compound, space group, system, theory, remark, Zr 3d core-level shift relative to the perfect crystal [eV]
monoclinic ZrO2, P21/c, "Ti on Zr's site next to interstitial O, charge 0, atom: Zr with 8 O at 2.08 to 2.29 Å, 2.2 Å from the defect", HSE06 ΔSCF on r²SCAN geometries, "such values missed their lab check, which had only other elements", 0.17